formula, functional, remark, shortest interatomic distance to Mo at the equilibrium adsorption site (lowest in energy) [angstrom], "vertical distance above the outermost atom of the clean surface, at the minimum-energy site [angstrom]", atoms-in-molecules (AIM) charge at the lowest-energy site [e], "adatom local spin magnetic moment, magnitude, by Hirshfeld analysis at the energetically most favorable site [μ_B]"
a single Ge adatom on Mo(211), r2SCAN+rVV10, the slab's magnetism may be an artefact, 2.57, 1.18, -0.57, 0.00